Calculated properties

Task: estimate the r2SCAN+rVV10 result for a neutral Se vacancy in 3R-MoSe2 (space group R3m) (Se-rich).
Answer: defect formation enthalpy ΔHf 3.01 eV